First-principles data

| Compound | Space group | Method | Remark | E_f [eV atom⁻¹] |
|---|---|---|---|---|
| Hf2Pt6B | Fm-3m | WC | doubtful: it includes the strain energy of another functional's geometry | -0.78 |
| AmI3 | P6_3/m | DFT (PBEsol) | - | -1.40 |